DFT results

Calculations on the polar Pca2₁ phase of Hf0.5Zr0.5O2 with 6.25 cat.% Be and compensating vacancies on 3.12% of O sites (fully relaxed, single Hf15Zr15Be2O62 SQS) with r2SCAN+rVV10 yield an average Bader charge of Be of 1.76 e, an average Bader charge of Hf of 2.72 e, an average Bader charge of Zr of 2.69 e and an average Bader charge of O of -1.37 e. With r2SCAN+rVV10, we obtain for Be-doped, O-deficient tetragonal HfO2 (P42/nmc) with Be on 3.12% of cation sites and compensating vacancies on 1.56% of O sites (Hf31BeO63 SQS supercell, one configuration, matched to the polar phase's (111) plane at +2% biaxial strain, own lowest-energy orientation) (remark: the tetragonal cell is distorted, and is tetragonal only on average) an average Bader charge of Be of 1.76 e, an average Bader charge of Hf of 2.73 e and an average Bader charge of O of -1.37 e. Calculations on monoclinic (P21/c) ZrO2 with Be on 3.12% of the cation sites and compensating vacancies on 1.56% of the O sites (stress-free, one quasi-random Zr31BeO63 cell) with r2SCAN+rVV10 yield an average Bader charge of Be of 1.76 e, an average Bader charge of Zr of 2.68 e and an average Bader charge of O of -1.35 e. Calculations on vacancy-compensated Be-doped HfO2 in the antipolar Pbca structure, 9.38% Be on cation sites, 4.69% V_O on O sites (fully relaxed, single Hf29Be3O61 SQS) with r2SCAN+rVV10 yield an average Bader charge of Be of 1.76 e, an average Bader charge of Hf of 2.72 e and an average Bader charge of O of -1.38 e. With r2SCAN+rVV10, we obtain for wurtzite-type BeO with magnesium substituted on 4.17% of the cation sites (fully relaxed, single Be46Mg2O48 SQS) an average Bader charge of Be of 1.76 e, an average Bader charge of Mg of 1.73 e and an average Bader charge of O of -1.76 e. Calculations on wurtzite-type BeO with magnesium substituted on 25% of the cation sites (fully relaxed, single Be36Mg12O48 SQS) with r2SCAN+rVV10 yield an average Bader charge of Be of 1.76 e, an average Bader charge of Mg of 1.73 e and an average Bader charge of O of -1.75 e.